Simulation summary

Calculations on defect chalcopyrite CdGa2Se4 with AMSET without the carriers' screening of phonons (r2SCAN's bands fitted to HSE06's, with spin-orbit coupling) yield a Fröhlich scattering fraction for holes in the impurity-free crystal at 600 K of 95 %, an AMSET p-type PF_best/PF_worst at 600 K and the optimal doping for the best axis of 1.4, an AMSET best-axis power factor S²σ at optimal hole doping at 600 K of 11.2 μW/(cm K²), an AMSET electrical conductivity at 600 K for a hole concentration of 10¹⁹ cm⁻³ of 14 S/cm and a hole mobility at p = 10¹⁹ cm⁻³ and 600 K (AMSET) of 8 cm2/V·s.
Calculations on LaBiO3 (space group R3c, No. 161) with r2SCANh yield a static ε_r of 20.0.
Calculations on Ti5Co6In (space group Cmmm, No. 65) with Meep, on r2SCAN yield an extinction ratio of the wire grid at 365 nm of 40.8 dB and a wire grid polarizer transmission (365 nm) of 65 %.
With r2SCAN+rVV10, we obtain for LaPdSb (space group P63/mmc, No. 194) a volume of 25.2 A^3/atom.
Calculations on Mo2RuB2 (space group Pnnm) with DFT (r2SCAN) yield a ρ of 9.49 g/cm³, an E_compound − E_competing phases of 15 meV atom⁻¹, a cohesive energy (E_coh) of 6.39 eV per atom and a DOS at the Fermi level of 0.64 per eV per atom.
With r2SCAN+rVV10, we obtain for Rb5Bi2Sb2 (space group C2/m) a magnetic moment per atom of 0.00 μ_B/atom.
Calculations on Cu2Zn3(AsO4)4 (space group P1, No. 1) with AMSET without the carriers' screening of phonons (r2SCAN's bands fitted to HSE06's, with spin-orbit coupling) yield a polar optical phonon (POP) fraction of intrinsic electron scattering at 900 K of 81 %, an AMSET n-type PF_best/PF_worst at 900 K and the optimal doping for the best axis of 35.9, a maximum n-type power factor along the best axis at 900 K (AMSET) of 0.8 μW/(cm K²), an n-type electrical conductivity from AMSET at a carrier density of 10¹⁹ cm⁻³ and T = 900 K of 0.00 S/cm and an electron mobility at n = 10¹⁹ cm⁻³ and 900 K (AMSET) of 0.0 cm2/V·s.
With DFT (r2SCAN), we obtain for YZr2Ru3 (space group P4/mmm, No. 123) a product λ⟨ω²⟩ of EPC constant and mean square phonon frequency in r2SCAN, with any SOC correction of 42 meV² and a logarithmic average phonon frequency ω_log in r2SCAN, including any spin-orbit correction of 17.3 meV.
Calculations on a (100)-oriented surface of zinc-blende HgTe with DFT (PBEsol) yield an IP of 4.89 eV. Measurements on HgTe (F-43m) find an ionisation energy of 5.5 eV (photoelectric threshold).
Calculations on La5AsS4 (space group I4/mmm, No. 139) with linear response in r2SCAN yield an electron-phonon coupling constant λ (r2SCAN) of 0.35.
With DFT (r2SCAN), we obtain for CuV2Te4 (space group Pm, No. 6) a max. atomic moment of 1.94 μ_B, a μ_0M_s of 0.24 T, a magnitude of the spin polarization at the Fermi level of 41 % and a min(E_non-FM) − E_FM of 9 meV per magnetic atom.
Calculations on HfZr3 (space group P63/mmc) with DFT (PBEsol) yield a ρ of 8.43 g/cm³, an E_compound − E_competing phases of 29 meV atom⁻¹ and a DOS at the Fermi level of 0.86 per eV per atom.
Calculations on ScZr7 (space group P-6m2, No. 187) (spin-orbit: if heavy) with DFT (r2SCAN) yield a logarithmic average phonon frequency ω_log in r2SCAN, including any spin-orbit correction of 14.6 meV, a London magnetic penetration depth of the defect-free crystal (r2SCAN plus any SOC correction) of 67 nm, a clean-limit coherence length (r2SCAN, with any SOC correction) of 2027 nm and a product λ⟨ω²⟩ of EPC constant and mean square phonon frequency in r2SCAN, with any SOC correction of 102 meV².
Calculations on BaCdSe2 (space group Pnma) with HSEsol yield a magnetic moment per atom of 0.00 μ_B/atom.
Calculations on Pb4Zr3TiO12 (space group P1, No. 1) with DFT (r2SCAN) yield a formation enthalpy of -2.67 eV per atom.
With DFT (r2SCAN), we obtain for AgCd2GaS4 (space group Pmn21) an electronic dielectric permittivity ε_el (r2SCAN meta-GGA) of 5.70.
With DFT (r2SCAN), we obtain for orthorhombic Gd2TiO5 a lowest zone-center optical phonon frequency of 72 cm^-1.
With vdW-DF-cx, we obtain for Ta5Se2 (space group I4/mmm) a magnetic moment per atom of 0.00 μ_B/atom.
Calculations on Ti5CuBi3 (space group P63/mcm) with revTPSS yield a ρ of 9.36 g/cm³ and a DOS at the Fermi level of 0.56 per eV per atom.
Calculations on Ba2Zn2Sb3 (space group C2/m, No. 12) with r2SCAN+rVV10 yield a compression modulus of 42 GPa.
With hybrid DFT (HSE06), we obtain for Sn2O3 (space group R-3) a volume of 18.8 A^3/atom.
Calculations on C40 HfSn2 with r2SCAN+rVV10 yield a magnetic moment per atom of 0.00 μ_B/atom.
Calculations on a (100)-oriented surface of alpha-MgAgSb with DFT (r2SCAN) (remark: may be polar) yield a γ_surf of 0.63 J m⁻².
Calculations on LaMg12 (space group I4/mmm, No. 139) with r2SCAN, for the best-conducting or the mean polarisation yield a ħω_p of the lowest plasmon (most conductive polarisation or polarisation average) of 10.86 eV.